Simulation summary

reaction Ti(N(CH3)2)2Cl2* → Ti(N(CH3)2)2Cl* + Cl* on Si-terminated C54-TiSi2(111) precovered with 3.7 N(CH3)2 per nm², simulation cell of 1.36 nm² in the surface plane | rev-vdW-DF2 (remark: the saddle has no imaginary mode on a rigid slab; the surface itself rearranges; the layer rearranges into a higher form than its reference, and a lower one may exist) | d(Ti–Cl) at the transition state for the bond being cleaved: 3.37 Å | net QTAIM charge on the adsorbate in the transition state: -0.38 e | zero-point energy correction to the forward activation energy: 0.01 eV